Simulation summary

Calculations on tetragonal hafnium molybdenum silicide (Hf5MoSi4) (P4/m, no. 83) with r²SCAN yield a magnetization M of 0.00 μB per atom.